compound  symmetry  system  functional  remark  result  experiment
vanadium hafnium tantalum carbide V₂HfTa₂C₅  R3m, no. 160  neutral Hf vacancy, 40-atom host supercell, chemical potentials taken from the elemental phases  r2SCAN+SOC  -  ΔE_f 5.90 eV  -
TaSi₂C₃  Cm, no. 8  neutral Si vacancy (site 2 of 4), 36-atom host supercell, chemical potentials taken from the elemental phases  PBEsol  -  ΔE_f 3.35 eV  -
barium rhodium antimonide Ba₆RhSb₂  P31m, no. 157  neutral N interstitial, 27-atom simulation cell  PBEsol  -  max. displacement of host atoms 0.687 angstrom  -
lanthanum copper phosphide LaCu₂P₂  I4/mmm, no. 139  -  PBEsol  -  formation energy from the elements -0.80 eV per atom  -
Ti-Pd-Ni-Ga compound TiPdNiGa  F4̄3m, no. 216  -  SevenNet-0 (machine-learned potential)  -  formation energy from the elements -0.61 eV per atom  -
cobalt gallium carbide Co₃GaC  Pm3̄m, no. 221  -  HSE06  -  density of states within about 0.4 eV of the Fermi energy 0.336 states/eV per atom  -
Nb₅V₂CN₆  P3m1, no. 156  -  rSCAN  doubtful: it includes the strain energy of another functional's geometry  formation energy from the elements -1.19 eV per atom  -
Cs₂NiP₂S₆  P2₁/c, no. 14  neutral P on the Ni site, 44-atom host supercell, chemical potentials taken from the elemental phases  r2SCAN  -  ΔE_f 2.30 eV  -
Fr2AgAuCl6  I4/mmm  (100) surface, 14.5 Å film  r2SCAN+rVV10  -  CBM depth below vacuum 5.05 eV  -
calcium platinum germanide Ca₂Pt₂Ge  Fdd2, no. 43  -  r2SCAN+SOC  -  density of states within about 0.2 eV of the Fermi energy 0.358 states/eV per atom  -
Sr-Mg-Au-Ga compound SrMg₂AuGa  I4mm, no. 107  Ca at the Mg position, 1 in every 10 substituted  HSE06  -  density of states within about 0.4 eV of the Fermi energy 0.514 states/eV per atom  -
β-cristobalite-type GeO₂  I4̄2d, no. 122  -  mBJ  -  calculated band-gap energy 6.75 eV  GeO2 (rutile, P42/mnm): band gap = 4.68 eV
cadmium zinc sulfide CdZn₂S₃  Cmc2₁, no. 36  -  HSE06  -  calculated band-gap energy 2.83 eV  -
Ta-Cr compound Ta₄Cr  I4/m, no. 87  (1 0 0)-oriented surface, thickness t = 10.8 Å  r2SCAN+rVV10  -  surface formation energy 3.37 J/m2  -
CaC4O4  I41/amd  (110) surface, 9.7 Å film  r2SCAN  -  ionization potential (IP) 7.13 eV  -
Be2La2O5  C2/c  S substituting for O (site 3 of 4), 1 in 20  HSE06  -  cell parameter a 7.628 angstrom; unit-cell parameter b 7.348 angstrom; lattice parameter c 7.675 angstrom; average of the 2 shortest interatomic distances from the doping site 2.112 angstrom; change in average atomic volume 5.250 %  -
NiBiSe  P213  -  r2SCAN+rVV10  -  formation energy from the elements -0.27 eV per atom  -
HfTi₃C₂Se₂  P3m1, no. 156  N at the C position (next to 3 Hf and 3 Ti), 1 in every 8 substituted  PBEsol  doubtful  substitution energy E_sub -1.53 eV  -
Pd-Au-Sn compound PdAu₂Sn₄  C2/m, no. 12  (0 1 0)-oriented surface, thickness t = 4.2 Å  r2SCAN  -  density of states within about 0.2 eV of the Fermi energy 0.526 states/eV per atom  -
V-Ru compound V₈Ru  I4/mmm, no. 139  (1 0 1)-oriented surface, thickness t = 11.2 Å  HSE06  -  calculated band-gap energy 0.00 eV  -
Au2Cu3Zn3  Pmmm  neutral Au vacancy, 32-atom cell, from the pure elements  SevenNet-l3i5 (machine-learned potential)  -  ΔE_f 0.97 eV  -
Nb-Co-Al compound NbCoAl  I4mm, no. 107  Ti at the Nb position, 1 in every 9 substituted  PBEsol  -  density of states within about 0.4 eV of the Fermi energy 0.864 states/eV per atom; total spin magnetic moment of the cell 0.000 Bohr magnetons; highest spin moment of any atom 0.000 Bohr magnetons  -
Ti-Nb-Co-Ag compound TiNb₅Co₈Ag₂  P2/m, no. 10  -  PET-OMat-S (machine-learned potential)  -  polycrystalline shear wave velocity 2.424 km s⁻¹; θ_D from elastic constants 336.4 K  -
Ti3PdPt2In3  P-6  -  MACE-MPA-0 (machine-learned potential)  -  θ_D from elastic constants 244.0 K  -